First-principles data

Sn(100) deposited on FeB-type TiSi(210) by r2SCAN+rVV10 → reversible work per unit area to separate the interface into two free surfaces 1.50 J/m², interfacial work of adhesion (bounded above by 2γ of the metal) 1.19 J/m², equilibrium wetting angle θ_eq 0 deg, vertical distance across the interface 2.18 angstrom
Pnnm FeSe2(010) on C2/m ZnV2O6(001) by r2SCAN+rVV10 → work per unit area to separate the interface into two free surfaces 0.76 J/m², shortest interatomic distance across the interface 2.09 angstrom, potential step due to the interface dipole 0.34 eV
BaNb₄O₆(001) [P4/mmm]/BeO(101̄0) [P6₃mc] by r2SCAN+rVV10 (remark: this method failed a lab check: work of separation) → work per unit area to separate the interface into two free surfaces 1.53 J/m²
Pd₁₃Te₃(100) [Fd3̄m]/SrSe(100) [Fm3̄m] by r2SCAN+rVV10 (remark: this method failed a lab check: work of separation) → work per unit area to separate the interface into two free surfaces 1.17 J/m²
BaTiO₃(010) [Amm2]/InP(110) [F4̄3m] by r2SCAN+rVV10 → work per unit area to separate the interface into two free surfaces 1.14 J/m², shortest interatomic distance across the interface 2.21 angstrom, potential step due to the interface dipole -1.87 eV
CuTe(001) [Pmmn]/NdCuS₂(011) [P2₁/c] by r2SCAN+rVV10 (remark: this method failed a lab check: work of separation) → work per unit area to separate the interface into two free surfaces 0.34 J/m²
Si₃N₄(101̄0) [P31c]/FeAs₂(010) [Pnnm] by r2SCAN+rVV10 → work per unit area to separate the interface into two free surfaces 1.28 J/m², shortest interatomic distance across the interface 1.94 angstrom, potential step due to the interface dipole -0.57 eV
BaZnF₄(010) [Cmc2₁]/CuScS₂(112̄0) [P3m1] by r2SCAN+rVV10 → work per unit area to separate the interface into two free surfaces 0.71 J/m², shortest interatomic distance across the interface 2.09 angstrom, potential step due to the interface dipole -1.64 eV
Ta(110) deposited on TiAl-terminated antiperovskite-type Ti₃AlC(111) by r2SCAN+rVV10 → reversible work per unit area to separate the interface into two free surfaces 4.79 J/m², interfacial work of adhesion (bounded above by 2γ of the metal) 4.79 J/m², equilibrium wetting angle θ_eq 48 deg, vertical distance across the interface 2.30 angstrom
Si₂N₂O(110) [Cmc2₁]/GaF₃(011̄2) [R3̄c] by r2SCAN+rVV10 → work per unit area to separate the interface into two free surfaces 1.86 J/m², shortest interatomic distance across the interface 1.67 angstrom, potential step due to the interface dipole -2.25 eV
I-42d AgAlS2(103) on I-42d AgGaS2(103), fit 4 by r2SCAN+rVV10 → reversible work per unit area to separate the interface into two free surfaces 1.68 J/m², shortest interatomic distance across the interface 2.25 angstrom, interface dipole barrier 0.63 eV
C2/m As2Te3(001) on R-3m GeSb2Te4(0001) by r2SCAN+rVV10 → work per unit area to separate the interface into two free surfaces 0.31 J/m², shortest interatomic distance across the interface 3.36 angstrom, potential step due to the interface dipole 0.09 eV
SrP(101̄0) [P6̄2m]/Rb₂HgO₂(001) [I4/mmm] by r2SCAN+rVV10 → work per unit area to separate the interface into two free surfaces 0.46 J/m², shortest interatomic distance across the interface 2.50 angstrom, potential step due to the interface dipole 2.69 eV
SrSb₂O₆(101̄2) [P3̄1m]/Se(101̄0) [P3₁21] by r2SCAN+rVV10 → work per unit area to separate the interface into two free surfaces 0.48 J/m², shortest interatomic distance across the interface 1.67 angstrom, potential step due to the interface dipole 0.83 eV
ScSi(001) [Cmcm]/Gd₂O₃(110) [Ia3̄] by r2SCAN+rVV10 (remark: this method failed a lab check: work of separation) → work per unit area to separate the interface into two free surfaces 1.58 J/m²
CdSnP₂(110) [I4̄2d]/RbNdSe₂(101̄1) [R3̄m] by r2SCAN+rVV10 → work per unit area to separate the interface into two free surfaces 0.43 J/m², shortest interatomic distance across the interface 2.62 angstrom, potential step due to the interface dipole 1.83 eV
TiN(001) deposited on Mo-terminated A15-type Mo₃Si(110) by r2SCAN+rVV10 → reversible work per unit area to separate the interface into two free surfaces 2.67 J/m², interfacial work of adhesion (bounded above by 2γ of the metal) 2.67 J/m², vertical distance across the interface 2.03 angstrom
TiSi₂(001) [Fddd]/Hf₅Al₃N(0001) [P6₃/mcm] by r2SCAN+rVV10 → work per unit area to separate the interface into two free surfaces 3.59 J/m², shortest interatomic distance across the interface 1.88 angstrom, contact potential difference 0.63 eV
AlInP₂(112) [P4̄m2] [zincblende (110)]/HgCdTe₂(100) [P4̄m2] [zincblende (110)] by r2SCAN+rVV10 → work per unit area to separate the interface into two free surfaces 0.60 J/m², shortest interatomic distance across the interface 2.48 angstrom, potential step due to the interface dipole 0.23 eV
P-4m2 Ga2AsP(112) [zincblende (110)] on F-43m NbRuSb(110) by r2SCAN+rVV10 → work per unit area to separate the interface into two free surfaces 1.81 J/m², shortest interatomic distance across the interface 2.48 angstrom, potential step due to the interface dipole 0.77 eV
Cd(0001) deposited on Co-terminated FeSi-type CoSi(111) by r2SCAN+rVV10 → reversible work per unit area to separate the interface into two free surfaces 1.68 J/m², interfacial work of adhesion (bounded above by 2γ of the metal) 0.92 J/m², equilibrium wetting angle θ_eq 0 deg, vertical distance across the interface 1.75 angstrom
I4/mcm Mo2B(211) on F-43m CuI(110) by r2SCAN+rVV10 (remark: this method failed a lab check: work of separation) → work per unit area to separate the interface into two free surfaces 1.83 J/m²
bilayer CaB2N2H10 by r2SCAN+rVV10 → energy per unit area required to separate the layers 0.274 J/m², shear stiffness K_s 9.4 GPa/nm, interlayer gap measured between outermost atom centers 0.908 angstrom
Pm-3m NbIr3(110) on P63/mmc AuSn(0001) by r2SCAN+rVV10 → work per unit area to separate the interface into two free surfaces 3.46 J/m², shortest interatomic distance across the interface 2.60 angstrom, contact potential difference 0.36 eV
TiC(100) [Fm3̄m]/BaZrN₂(001) [P4/nmm] by r2SCAN+rVV10 (remark: this method failed a lab check: work of separation) → work per unit area to separate the interface into two free surfaces 1.08 J/m²
PbCl₂(100) [Pnma]/BaSe(100) [Fm3̄m] by r2SCAN+rVV10 → work per unit area to separate the interface into two free surfaces 0.56 J/m², shortest interatomic distance across the interface 2.95 angstrom, potential step due to the interface dipole 2.43 eV
AlAs(110) [F4̄3m]/Na₂HgO₂(110) [I4/mmm] by r2SCAN+rVV10 → work per unit area to separate the interface into two free surfaces 1.22 J/m², shortest interatomic distance across the interface 1.75 angstrom, potential step due to the interface dipole 2.80 eV
Cu₂HgSiSe₄(010) [Pmn2₁]/CeO₂(111) [Fm3̄m] by r2SCAN+rVV10 → work per unit area to separate the interface into two free surfaces 0.68 J/m², shortest interatomic distance across the interface 1.93 angstrom, potential step due to the interface dipole 0.33 eV
MoN(112̄0) [P6₃mc]/PtCoO₂(0001) [R3̄m] by r2SCAN+rVV10 → work per unit area to separate the interface into two free surfaces 5.33 J/m², shortest interatomic distance across the interface 2.05 angstrom, contact potential difference -1.16 eV
Ru(0001) on CoSi(001) (FeSi structure) by r2SCAN+rVV10 (remark: this method failed its lab check) → reversible work per unit area to separate the interface into two free surfaces 4.35 J/m², interfacial work of adhesion (bounded above by 2γ of the metal) 4.35 J/m², equilibrium wetting angle θ_eq 70 deg
Pmc21 AlInN2(100) [wurtzite (11-20)] on Fm-3m Li2Te(111) by r2SCAN+rVV10 → work per unit area to separate the interface into two free surfaces 1.20 J/m², shortest interatomic distance across the interface 1.89 angstrom, potential step due to the interface dipole 1.12 eV
AlN(112̄0) [P6₃mc]/HfO₂(100) [P4₂/nmc] by r2SCAN+rVV10 → work per unit area to separate the interface into two free surfaces 1.93 J/m², shortest interatomic distance across the interface 1.80 angstrom, potential step due to the interface dipole 1.11 eV